{"compound": "gas-phase abstraction MoHCp(CO)3 + Cl → MoCp(CO)3 + HCl", "method": "ωB97X-D3(BJ)", "first reactant's reacting Mo–H bond length [angstrom]": 1.70, "Mo–H Mayer bond order in the first reactant (reacting bond)": 0.72, "Mo partial charge in the first reactant (Hirshfeld scheme) [e]": 0.30}
{"compound": "RuTi", "space_group": "Pm-3m, cubic", "system": "yttrium substitutional on titanium (Y_{Ti})", "method": "RPBE on r2SCAN geometries", "remark": "not checked against measurements", "defect formation energy of dissolved Y, chemical potentials fixed by bulk Y and bulk Ti [eV]": 1.74}
{"compound": "clean AlN(000-1)-(2×2) surface with Al adatoms", "system": "neutral P atom on N's site, 1.00 nm² supercell", "method": "r2SCAN+rVV10", "remark": "this method missed its lab check", "energy change on moving the solute from the fifth atomic layer to a top-layer site that carries an adatom (negative if favourable) [eV]": -2.66, "surface segregation energy from the fifth atomic layer to a threefold site (negative if favourable) [eV]": -1.91, "energy change on moving the solute from the fifth to the third atomic layer (negative if favourable) [eV]": -1.57}
{"compound": "Sn diffusion along the coincidence interface between Cu (111) and Ru (0001)", "system": "13:12 coincidence cell, rotation angle 16.1°, Ru strained by -2.7% and -2.7%", "method": "RPBE", "remark": "the same calculation in r2SCAN missed its lab check; an idealized interface", "activation energy for migration of the Sn–vacancy pair on Cu sites along [-101] [eV]": 0.83, "activation energy for migration of the Sn–vacancy pair on Cu sites along [1-21] [eV]": 0.83}
{"compound": "WO3 glass", "system": "reaction W-O + HBr → W-Br + H-O of one molecule with one W-O bond, site selected as typical, W–O distance 1.91 Å, first shell of 5 O for the attacked W and 2 W for the leaving O, W–O–W = 108°", "method": "r2SCAN+rVV10", "remark": "this method missed its lab check on reaction energies; a learned potential made the glass; its cells are open ones, with large voids; the search is unsure in glasses with a metal; the attacked bond doesn't fully break", "free energy change of the reaction at 25 °C with every gaseous species at 1 bar [eV]": 0.16, "free energy change of the reaction at 400 °C with every gaseous species at 1 bar [eV]": 0.72, "free energy change of the reaction at 900 °C with every gaseous species at 1 bar [eV]": 1.44}
{"compound": "pre-reactive complex for gas-phase ligand exchange between Ni(C2H5)Cl and Zn(C2H5)2 to form Ni(C2H5)2 and Zn(C2H5)Cl", "system": "2S+1 = 1", "method": "PBE0-D3(BJ)//ωB97X-D3(BJ)", "remark": "not checked against measurements", "H − H(separated reactants) at 298 K [kJ mol⁻¹]": -67.6}
{"compound": "rutile stannic oxide", "space_group": "P4_2/mnm, tetragonal", "system": "ruthenium substitutional on tin (Ru_{Sn}), charge +1, spin 3/2, about D2h symmetry, nucleus: Sn with 6 O at 2.06 to 2.13 Å, 3.74 Å from the atom with the most spin, mean of 4 alike", "method": "r2SCAN on HSE06 geometries", "remark": "the isotropic part lacks core polarization", "isotropic component of the tin-119 hyperfine tensor [MHz]": -9.94, "axial component b of the tin-119 hyperfine tensor (A∥ = A_iso + 2b) [MHz]": -1.31}
{"compound": "RuO(chd)* to Ru(chd)* + O* conversion on the (10-11) surface of ruthenium", "system": "chd: 1,3-cyclohexadiene", "method": "harmonic transition-state theory on r2SCAN+rVV10//rev-vdW-DF2", "remark": "the same calculation in rev-vdW-DF2 missed its lab check on barriers; an adsorbate's ring lies on the surface, and has nearly left its metal", "log10 of the reverse rate constant in s⁻¹ at 300 °C, per site at unit coverages": 6.8}
{"compound": "corundum (aluminum oxide)", "system": "gold substitutional on aluminum (Au_{Al}), μ_tot(q = 0) = 2 μB, μ_tot(q = -1) = 1 μB", "method": "DD-r2SCAN", "remark": "such values missed their lab check", "classical (Franck-Condon) emission energy for radiative electron capture at charge 0 [eV]": 3.96, "vertical electron photoionization energy of the defect in charge state -1 [eV]": 6.96, "vertical optical emission energy, defect to valence band, charge -1 before capture [eV]": 3.19, "vertical excitation energy from the VBM to the defect level, initial charge state 0 [eV]": 6.19}
{"compound": "amorphous GeSe2", "system": "reaction Ge-Se + NH3 → Ge-NH2 + H-Se of one molecule with one Ge-Se bond, at one 2.4 Å bond picked for a low product, with the attacked Ge bonded to 4 Se, and the leaving Se to 1 Se and 1 Ge at an angle of 108° to the bond", "method": "PBE0-D3(BJ) on r2SCAN+rVV10 geometries", "remark": "a learned potential made the glass", "calculated band gap at Γ of the host cell before the molecule is added [eV]": 2.25, "calculated Γ-point band gap of the supercell in the pre-reaction complex [eV]": 2.24, "calculated supercell band gap at Γ in the product state [eV]": 2.25}
{"compound": "amorphous In-Ga-Zn oxide (In:Ga:Zn = 2:1:1)", "system": "O atom (bonded to 3 In; to 4 In without the defect; 3.04 Å from the defect) at an O vacancy with one H 3.4 Å away (charge -1; as H on metal; the missing O was bonded to 3 In and 1 Zn; the metals nearest to the vacant site are Ga at 1.6 Å, In at 1.7 Å, In at 2.4 Å, Zn at 3.0 Å and In at 3.6 Å)", "method": "LAK on r2SCAN geometries", "remark": "such values missed their lab check; a learned potential made the glass; metals trap two of the electrons, and in HSE06 such forms are almost never as stable as charge +1", "electric quadrupole coupling constant C_Q of the O-17 nucleus [MHz]": -5.01}
{"compound": "SiH(SiH3)F-SiH3 + H2O2 + F⁻ in water, oxidation at the Si-Si bond (cluster model of silicon)", "system": "stepwise oxidation by 1 molar preassociated etchant with 3 added explicit waters", "method": "LC-ωPBE-D3(BJ)/SMD//B3LYP-D4", "remark": "this method missed its lab check; no saddle was found, so a constrained structure stands in for it", "relative Gibbs energy of TS1 (Si-O bond forming and H transfer, 25 °C, separated reactants taken as zero) [kJ mol⁻¹]": 39.2}
{"compound": "one Se atom on free-standing monolayer h-BN with a four-atom hole (one N and its three neighbours) whose 6 rim atoms are replaced by O", "system": "where it lands", "method": "r2SCAN+rVV10", "remark": "within the noise", "frozen-sheet ν̃_harm of the highest guest mode [cm^-1]": 45, "2nd highest harmonic vibrational frequency of the guest (sheet fixed) [cm^-1]": 28, "wavenumber of the guest's 3rd highest vibration in the harmonic approximation (sheet immobilized) [cm^-1]": 23}
{"compound": "excess Ge atom in non-crystalline Ta2O5", "system": "Fermi level at the middle of the band gap", "method": "DD-PBE0 on r2SCAN geometries", "remark": "not checked against measurements; a learned potential made the glass", "stable charge state q [e]": 4}
{"compound": "Hf0.5Zr0.5O2 in the polar orthorhombic Pca2_1 phase", "system": "(101) epitaxial film, -2% biaxial strain, alloy modeled by one Hf16Zr16O64 SQS", "method": "r2SCAN+rVV10", "average anion off-centring along the polar direction, relative to the fluorite sites [angstrom]": 0.302}
{"compound": "gaseous Ga(OH)(Me-amd)2", "system": "name: bis(N,N'-dimethylacetamidinato)(hydroxo)gallium", "method": "binary-encounter-Bethe (BEB) theory on Hartree-Fock orbitals with an ωB97M-V threshold", "remark": "this method missed its lab check", "total electron ionization (EI) cross-section maximum [Å²]": 32.7}
{"compound": "transition state of the gas-phase oxygen transfer CuI + N2O → CuOI + N2", "system": "2-step triplet route, step 1", "method": "ωB97X-D3(BJ)", "modulus of the imaginary frequency ω‡ [cm^-1]": 175, "Cu–N distance for the extra bond between the two reactants [angstrom]": 1.87, "MBO(Cu–N) for the additional bond between reactants 1 and 2": 0.83, "net Hirshfeld charge on the first reactant moiety [e]": 0.17, "α minus β electron population on the first reactant's atoms": 0.60}
{"compound": "single Ge vacancy in the near-interface region of SiO2 on (001)-oriented Ge", "system": "0.8 Å into the Ge from interface 1, at a site bonded to 2 Ge + 2 O", "method": "HSE06", "remark": "one site in one model", "net spin polarization N↑ − N↓ in charge state 0 [Bohr magnetons]": 0.00, "smallest O-Ge spacing across the vacancy for defect charge 0 [angstrom]": 1.86}
{"compound": "a-SiO2/a-InGaZnO4 stack (model 2)", "system": "In atom (bonded to 6 O at 2.01 to 2.48 Å; 1.6 Å from the defect's centre; 2.5 Å into the amorphous InGaZnO4 from the interface) at a Ga vacancy with added H (charge 0; 1.3 Å into the amorphous InGaZnO4 from the interface) in a stack", "method": "HSE06", "remark": "one small model of the interface; includes a wider rearrangement of the stack; atoms move off their sites", "IAO partial charge on In in the ground state [e]": 1.24}
{"compound": "beta-gallium(III) oxide", "system": "strontium substitutional on gallium (Sr_{Ga}), at the Ga site with 6 O neighbors (average distance 2.00 Å), spin moment 1 μB in the 0 charge state and 0 μB in the -1 charge state", "method": "HSE06", "remark": "the same atoms are lower as another defect; such energies were too low in their lab check", "classical (Franck-Condon) emission energy for radiative electron capture at charge 0 [eV]": 1.90, "vertical electron photoionization energy of the defect in charge state -1 [eV]": 4.21}
{"compound": "amorphous In-Ga-Zn-O (In:Ga:Zn = 3:2:1)", "system": "H atom (neighbours Zn at 1.77 Å (which has 4 O), In at 1.85 Å (5 O); nearest O at 2.52 and 2.54 Å) at interstitial H (charge -1; as H on metal; nearest metals Zn at 1.8 Å, In at 1.8 Å, In at 2.7 Å, Zn at 3.3 Å and Zn at 3.3 Å)", "method": "LAK on r2SCAN geometries", "remark": "such values missed their lab check, which had only other elements; a learned potential made the glass; usually not the lowest form at this charge", "quadrupolar coupling C_Q(²H) [MHz]": 0.059, "asymmetry ηQ of the quadrupole coupling tensor": 0.32}
{"compound": "amorphous In-Ga-Zn-O (In:Ga:Zn = 1:1:2)", "system": "O atom (bonded to 1 In, 1 Ga and 2 Zn; 2.94 Å from the defect) at an O vacancy (charge +2; the missing O was bonded to 4 Zn; nearest metals Zn at 1.9 Å, Zn at 2.2 Å, Zn at 2.4 Å, Zn at 2.7 Å and Zn at 2.9 Å)", "method": "HSE06 on r2SCAN geometries", "remark": "such values missed their lab check; a learned potential made the glass", "electric quadrupole coupling constant C_Q of the O-17 nucleus [MHz]": -3.13}
{"compound": "cubic rocksalt (B1) Zn0.67Mg0.33O doped with cerium on 4.17% of the cation sites, charge-balanced by vacancies on 4.17% of the cation sites", "system": "σ = 0, single SQS configuration, Zn28Mg16Ce2O48", "method": "r2SCAN+rVV10", "effective coordination number of Zn": 5.7, "mean interatomic distance from Zn to its bonded neighbors [angstrom]": 2.115, "effective coordination number of Mg": 5.9, "mean interatomic distance from Mg to its bonded neighbors [angstrom]": 2.106, "effective coordination number of Ce": 5.8, "mean interatomic distance from Ce to its bonded neighbors [angstrom]": 2.227}
{"compound": "Ga vacancy near the Si3N4/Al0.25Ga0.75N interface, polar faces", "system": "3.2 Å into the Al0.25Ga0.75N from interface 1, the metal face, (0001), of Al0.25Ga0.75N against Si3N4, site bonded to 4 N", "method": "HSE06", "remark": "one site in one model; the defect moves or rebonds away from this site", "net spin polarization N↑ − N↓ in charge state +4 [Bohr magnetons]": 1, "minimum nitrogen–nitrogen separation across the vacancy in the +4 charge state [angstrom]": 1.25, "Hirshfeld spin on the main spin-bearing atom, N, q = +4 [Bohr magnetons]": 0.75}
{"compound": "2H-MoTe2 (P63/mmc) with a substitutional Nb_Mo density of 5.4×10²⁰ cm⁻³ (4.17% of the Mo sublattice)", "system": "layered crystal in bulk form, neutral dopant superlattice, r2SCAN+rVV10 cell parameters of the undoped host, SOC excluded", "method": "HSE06 on r2SCAN+rVV10 geometries", "remark": "not checked against measurements", "Fermi level depth below the valence band maximum (undoped host, rigid-band approximation, same hole concentration) [eV]": 0.141, "density of states at EF with the host bands unperturbed and EF shifted to give the same hole concentration [per eV per cm³]": 7.5e+21}
{"compound": "In2O3 in the amorphous phase", "system": "In atom (bonded to 5 O; 2.94 Å from the defect) at an O vacancy (charge 0; the missing O was bonded to 4 In; nearest metals In at 1.8 Å, In at 1.9 Å, In at 2.2 Å, In at 2.9 Å and In at 3.5 Å)", "method": "HSE06 on r2SCAN geometries", "remark": "such values missed their lab check, which had only other elements; a learned potential made the glass; it may ionize in a larger cell", "¹¹⁵In NQCC (C_Q) [MHz]": -416}
{"compound": "Pt2Al3", "space_group": "P-3m1, trigonal", "system": "self-supporting film (orientation (0001), thickness 3.11 nm), 30 atomic layers thick, terminated on each side by Al 0.97 Å above the next Pt plane before relaxation, current in the [1-100] direction at 300 K", "method": "PBEsol + non-self-consistent spin-orbit coupling on rescaled r2SCAN geometries", "remark": "not checked against measurements", "ballistic electrical conductance per unit width with a rigid -0.2 eV shift of the Fermi level [G₀/nm]": 20.5, "ballistic electrical conductance per unit width with a rigid -0.1 eV shift of the Fermi level [G₀/nm]": 19.6, "ballistic electrical conductance per unit width with a rigid +0.1 eV shift of the Fermi level [G₀/nm]": 17.1, "ballistic electrical conductance per unit width with a rigid +0.2 eV shift of the Fermi level [G₀/nm]": 16.3}
{"compound": "Al substituting for Si at the Σ3 (112)[1-10] symmetric tilt boundary in fluorite CoSi2", "system": "1 solute atom per 1.04 nm²", "method": "PBEsol", "remark": "not checked against measurements; the fracture surfaces are metastable", "change in Griffith work of interfacial separation per solute atom (Rice-Wang, negative if embrittling), solute at the energetically preferred site on either fracture surface [eV]": -0.03}
{"compound": "bare anatase TiO2(001)", "system": "etch step *TiCl2 + HCl(g) → *TiCl2-Cl + H (on 1 O) (HCl splitting its H-Cl bond; once the site has reacted with 2 HCl), 1.28 nm² cell", "method": "RPBE//r2SCAN+rVV10", "remark": "not checked against measurements; the reference surface relaxed to a lower form; the surface is metastable, as it has a lower form", "activation energy from the adsorbed state [eV]": 0.10, "transition state energy with respect to the separated reactants [eV]": 0.24, "transition-state energy relative to the final state, ETS − EFS [eV]": 0.38, "effective barrier, defined as the largest rise from any state to a later state [eV]": 0.24}
{"compound": "polar Pca2₁ phase of ZrO2 with 3.12 cat.% Mg and 3.12 cat.% Mo", "system": "stress-free boundary conditions, one quasirandom Zr30MgMoO64 simulation cell, whole-cell polarization switching that swaps polar and spacer layers", "method": "HSE06 on r2SCAN+rVV10 geometries", "remark": "not checked against measurements; the band's highest image may be no saddle; may be too low, as this method's own top may lie elsewhere; another path to the same state is lower", "polarization switching barrier [meV per formula unit]": 19.8}
{"compound": "gas-phase pre-insertion complex of CuCl and SiHCl leading to Cu(SiHCl2)", "system": "2S+1 = 1", "method": "PBE0-D3(BJ)//ωB97X-D3(BJ)", "remark": "not checked against measurements", "H − H(separated reactants) at 298 K [kJ mol⁻¹]": -182.6}
{"compound": "MoO2Cl2(a) → MoOCl2(a) + O(a) on the Mo(321) surface with a preadsorbed aluminum density of 5.4 atoms/nm²", "system": "supercell area of 1.11 nm²", "method": "r2SCAN+rVV10//rev-vdW-DF2", "remark": "the same calculation in rev-vdW-DF2 missed its lab check on clean surfaces' barriers; it may split as it lands", "activation barrier relative to the adsorbed reactant [eV]": 0.49}